{"compound": "MnNiPdO6", "space_group": "P312, trigonal", "method": "MGGAC", "hole mass (harmonic mean over directions) [m_e]": 3.019, "largest spin moment on one atom [μB]": 2.866}
{"compound": "Na2LiTaO4", "space_group": "Cm, monoclinic", "method": "BLYP", "remark": "doubtful", "hole mass (harmonic mean over directions) [m_e]": 1.845}
{"compound": "InAl2PAs2", "space_group": "Cm", "method": "revTPSS", "remark": "doubtful", "hole mass (harmonic mean over directions) [m_e]": 0.248}
{"compound": "LiZn2GaO4", "space_group": "I-42m, tetragonal", "method": "DFT-r2SCAN", "hole mass (harmonic mean over directions) [m_e]": 0.868}